First-principles data

compound; space group; theory; volume [Å³/atom]
Zn5Se2Te3; Imm2; r²SCAN; 26.1
TaSn3S8; C2/m; rVV10; 23.2